Formula	Symmetry	Case	Method	Remark	Result
zinc-blende SiGe	F-43m	vacancy of Si, an ordered alloy, in its lowest form at each charge	HSE06	a charge isn't stable at this strain; not checked against measurements	formation enthalpy change of the defect in charge state +1 with uniaxial loading along [110] to -1% strain, preferred orientation, Fermi energy at the valence-band edge 20 meV
diamond-cubic Ge	-	substitutional manganese, most stable configuration of each charge state	HSE06	it may have changed its form	formation enthalpy change of the defect in charge state -1 with uniaxial loading along [110] to -1% strain, preferred orientation, Fermi energy at the valence-band edge -115 meV
zinc-blende SiC	-	nickel-on-silicon substitution, most stable configuration of each charge state	HSE06	it may have changed its form; not checked against measurements	change in defect formation energy at -1% strain under uniaxial stress along [110] for charge state 0, most favorable orientation -46 meV